First-principles data

- CoLi₂Br₂Cl₂ (space group Cmmm), bands: pbesol: PBEsol width W of the frontier d bands 1.59 eV, strongest hopping in the frontier d bands 0.172 eV, spread of the frontier d orbitals' levels 0.87 eV
- LaPdO3 (space group R-3): PBEsol width W of the frontier d bands 1.23 eV, strongest hopping in the frontier d bands 0.243 eV, spread of the frontier d orbitals' levels 0.00 eV
- cryolite-type MnNa₃F₆: PBEsol width W of the frontier d bands 1.31 eV, strongest hopping in the frontier d bands 0.020 eV, spread of the frontier d orbitals' levels 1.23 eV
- CuHCl₂F (space group Pnma), bands: r2scan: r²SCAN width W of the frontier d bands 0.54 eV, strongest hopping in the frontier d bands 0.045 eV, dimensions in which the strong hoppings join the ions 2, spread of the frontier d orbitals' levels 0.00 eV
- NiBa₂TeO₆ (space group R-3m), bands: r2scan: r²SCAN width W of the frontier d bands 0.97 eV, strongest hopping in the frontier d bands 0.135 eV, spread of the frontier d orbitals' levels 0.00 eV
- MoF₃ (space group Pm-3m): PBEsol width W of the frontier d bands 1.94 eV, strongest hopping in the frontier d bands 0.236 eV, spread of the frontier d orbitals' levels 0.00 eV
- kutnahorite (CaMnC₂O₆): PBEsol width W of the frontier d bands 1.25 eV, strongest hopping in the frontier d bands 0.099 eV, spread of the frontier d orbitals' levels 0.91 eV
- FeRbF₃ (space group Cmmm): PBEsol width W of the frontier d bands 2.24 eV, strongest hopping in the frontier d bands 0.287 eV, spread of the frontier d orbitals' levels 0.82 eV
- O3-CrLiO₂: PBEsol width W of the frontier d bands 1.77 eV, strongest hopping in the frontier d bands 0.265 eV, spread of the frontier d orbitals' levels 0.07 eV
- VCa₂O₄ (space group Cmce): PBEsol width W of the frontier d bands 2.07 eV, strongest hopping in the frontier d bands 0.316 eV, dimensions in which the strong hoppings join the ions 2, spread of the frontier d orbitals' levels 0.19 eV
- V₂SBr₄ (space group C2/c), bands: r2scan: r²SCAN width W of the frontier d bands 1.16 eV, strongest hopping in the frontier d bands 0.182 eV, dimensions in which the strong hoppings join the ions 3, spread of the frontier d orbitals' levels 0.15 eV
- AgHF₃ (space group Pnma), bands: r2scan: r²SCAN width W of the frontier d bands 1.57 eV, strongest hopping in the frontier d bands 0.190 eV, dimensions in which the strong hoppings join the ions 2, spread of the frontier d orbitals' levels 0.00 eV